Computed values

ordered CaPd2Sn0.5Ge1.5 (P-4m2) was studied in r2SCAN, where its absorption of a small sphere in water (400 to 700 nm) equals 36 μm²/μm³ and its absorption of a small sphere in water (700 to 1350 nm) equals 3.9 μm²/μm³.

PdPtAuZn (P4mm) was studied in r2SCAN, where its absorption of a small sphere in water (400 to 700 nm) equals 20 μm²/μm³ and its absorption of a small sphere in water (700 to 1350 nm) equals 5.7 μm²/μm³.

Within r2SCAN, CaPd4P2 (P42/mnm) is found to have an absorption of a small sphere in water (400 to 700 nm) of 26 μm²/μm³ and an absorption of a small sphere in water (700 to 1350 nm) of 5.8 μm²/μm³.

Within r2SCAN, Zr2PdZn2 (C2/m) is found to have an absorption of a small sphere in water (400 to 700 nm) of 17 μm²/μm³ and an absorption of a small sphere in water (700 to 1350 nm) of 4.9 μm²/μm³.

Within r2SCAN, CaCu5 (R32) is found to have an absorption of a small sphere in water (400 to 700 nm) of 21 μm²/μm³ and an absorption of a small sphere in water (700 to 1350 nm) of 4.8 μm²/μm³.

Y2Ag2Al (Immm) was studied in r2SCAN, where its absorption of a small sphere in water (400 to 700 nm) equals 32 μm²/μm³ and its absorption of a small sphere in water (700 to 1350 nm) equals 4.4 μm²/μm³.

Within r2SCAN, Nb3Ru3Pd2 (Pmmm) is found to have an absorption of a small sphere in water (400 to 700 nm) of 9.1 μm²/μm³ and an absorption of a small sphere in water (700 to 1350 nm) of 3.3 μm²/μm³.

Within r2SCAN, La3Pt2Cu2Si4 (Immm) is found to have an absorption of a small sphere in water (400 to 700 nm) of 19 μm²/μm³ and an absorption of a small sphere in water (700 to 1350 nm) of 8.1 μm²/μm³.

TiMn2B2 (I4/mmm) was studied in r2SCAN, where its absorption of a small sphere in water (400 to 700 nm) equals 10 μm²/μm³ and its absorption of a small sphere in water (700 to 1350 nm) equals 3.7 μm²/μm³.

Within r2SCAN, SrPdZn2In (Imm2) is found to have an absorption of a small sphere in water (400 to 700 nm) of 29 μm²/μm³ and an absorption of a small sphere in water (700 to 1350 nm) of 3.2 μm²/μm³.

Nb6PtCu (Pm-3) was studied in r2SCAN, where its absorption of a small sphere in water (400 to 700 nm) equals 10 μm²/μm³ and its absorption of a small sphere in water (700 to 1350 nm) equals 2.8 μm²/μm³.

Within r2SCAN, LaScRh (P4/nmm) is found to have an absorption of a small sphere in water (400 to 700 nm) of 15 μm²/μm³ and an absorption of a small sphere in water (700 to 1350 nm) of 7.5 μm²/μm³.

Within r2SCAN, Ca8IrGa2 (C2/m) is found to have an absorption of a small sphere in water (400 to 700 nm) of 27 μm²/μm³ and an absorption of a small sphere in water (700 to 1350 nm) of 6.6 μm²/μm³.

Within r2SCAN, TaV3C (Pnma) is found to have an absorption of a small sphere in water (400 to 700 nm) of 11 μm²/μm³ and an absorption of a small sphere in water (700 to 1350 nm) of 4.0 μm²/μm³.

BaCa3Pt (Pm-3m) was studied in r2SCAN, where its absorption of a small sphere in water (400 to 700 nm) equals 35 μm²/μm³ and its absorption of a small sphere in water (700 to 1350 nm) equals 7.7 μm²/μm³.

Within r2SCAN, Sr2Pd3CuSi2 (P3m1) is found to have an absorption of a small sphere in water (400 to 700 nm) of 36 μm²/μm³ and an absorption of a small sphere in water (700 to 1350 nm) of 2.5 μm²/μm³.